First-principles data

Q: What does r²SCAN ΔSCF on r²SCAN+rVV10 geometries give for a surface Al atom (bonded to 4 O, and to Cl of the adsorbate; 1.5 Å below the adsorbate-free surface's top heavy atom) beside reacted SiHCl3 (split into Cl2H2OSi (with OH from the slab, with no bond to the surface) and Cl (on Al)) on amorphous Al2O3 surface with OH at an areal density of 7.2 nm⁻² (coverage 0.90 per nm²) (remark: its lab check passed, but had no case like this; one small patch, and a learned potential made the glass; the surface is metastable, as it has a lower form; its calibration, in a metal, may not carry over; other products may be lower)?
A: The core-level Al 2p3/2 binding energy (from the vacuum level of the adsorbate-free surface, calibrated to one measured line) is 79.30 eV.